compound & symmetry & theory & average electron effective mass [m₀] \\
\hline
orthorhombic AlB$_3$N$_3$P & Pmm2 & PBE+D3(BJ) & 0.48 \\